{"compound": "Sn5CdTe3Se3", "space_group": "P1", "method": "PET-MAD-S 1.6 (machine-learned potential)", "enthalpy of formation [eV/atom]": -0.4}
{"compound": "Rb2NbCl6", "space_group": "Fm-3m, #225", "method": "LDA", "electronic density of states near the Fermi level (within about 0.4 eV) [states/eV per atom]": 0.784}
{"compound": "KAg3ZrSe4", "space_group": "P-43m", "system": "Cd substituting for Ag, 8.33% Cd", "method": "r2SCAN+D3(BJ)", "remark": "doubtful: the moment doesn't fit the electron count, so bands are partly filled on this k-mesh", "cell spin magnetic moment [μB]": 0.750, "largest on-site spin moment [μB]": 0.104}
{"compound": "BaHf4S8", "space_group": "R-3m", "system": "Cl substituting for S (site 2 of 2), 1 in 16", "method": "SevenNet-0 (machine-learned potential)", "energy of substitution [eV]": 0.5}
{"compound": "ordered In0.125Ga0.375Al0.5As", "space_group": "Cm, #8", "method": "r2SCAN", "lattice parameter a [Å]": 7.011, "b [Å]": 4.048, "c lattice constant [Å]": 26.58}
{"compound": "AgZn3GaS5", "space_group": "P1, #1", "system": "Zn-site Tl (Tl_Zn) (site 4 of 6), 1 of 12 replaced", "method": "GAM", "cell spin magnetic moment [μB]": 0.998, "largest on-site spin moment [μB]": 0.236}
{"compound": "Sr2Si2S3O3", "space_group": "Fmmm, #69", "method": "rMGGAC", "electronic density of states near the Fermi level (within about 0.4 eV) [states/eV per atom]": 0.140}
{"compound": "Sc8Bi3AsTe4", "space_group": "R-3m, #166", "system": "Te-site S (S_Te) (site 1 of 2), 1 of 8 replaced", "method": "PBEsol", "energy of substitution [eV]": -0.3}
{"compound": "K2AuCoO4", "space_group": "Amm2, #38", "system": "(010) slab, 8.8 Å thick film", "method": "PBEsol", "calculated band-gap energy [eV]": 0.0}
{"compound": "La2SbTe3", "space_group": "P4/nmm, #129", "method": "PBEsol", "volume per atom [Å3/atom]": 30}
{"compound": "NaMnSi2O6", "space_group": "C2/c", "system": "Sn substituting for Mn, 1 in 4", "method": "PBEsol", "remark": "doubtful: the cell isn't fully relaxed", "calculated widest DOS gap near the Fermi level EF [eV]": 0.789, "calculated energy gap between occupied and unoccupied states [eV]": 0.066}
{"compound": "Hf6Si2P", "space_group": "P31m", "system": "neutral Si-on-P antisite, 54-atom cell, from the pure elements", "method": "PET-OMat-S (machine-learned potential)", "E_form [eV]": 1.1}
{"compound": "MgCdZn3Te5", "space_group": "Imm2", "system": "(100) surface, 8.8 Å film", "method": "LDA", "IP [eV]": 5.5}
{"compound": "Cs2TlVF6", "system": "(110) slab, t ≈ 13 Å, outermost F atoms replaced with Br", "method": "PBEsol", "average nearest-neighbor distance ⟨dNN⟩ [Å]": 2.277, "distance between the outermost atomic planes [Å]": 13.33, "separation between a replacement atom and the closest atom in the rest of the thin film [Å]": 2.446}
{"compound": "Ti4Nb3WCu4", "space_group": "I4mm, #107", "method": "r2SCAN", "B0 [GPa]": 158}
{"compound": "KInIBr2", "space_group": "P1, #1", "method": "PET-OMAD-S+D3(BJ) (machine-learned potential)", "transverse acoustic velocity vT in polycrystalline form [km/s]": 0.921, "Debye temperature from elastic constants [K]": 94.97}